{"compound": "Ag₃OF", "space_group": "No. 14", "method": "HSE", "computed minimum direct band gap [eV]": 1.12, "computed band gap with SOC [eV]": 0.94}
{"compound": "orthorhombic CaCl₂", "space_group": "No. 58", "method": "GW (G₀W₀@r²SCAN)", "computed minimum direct band gap [eV]": 9.25, "Z factor at the valence band edge": 0.81, "Z(CBM)": 0.85, "experiment": "band gap = 10.5 eV (single crystal, XPS and quantum yield)"}